O at an interstitial site in amorphous In-Ga-Zn oxide (In:Ga:Zn = 3:1:2 at. ratio), charge -2, as an oxide ion, with O bonded to Zn at 1.93 Å, Zn at 1.95 Å, Zn at 1.99 Å, In at 2.24 Å
functional: r2SCAN
remark: a learned potential made the glass
highest harmonic wavenumber of the defect's atoms, with the host held: 549 cm-1
Bader charge of that O: -1.30 e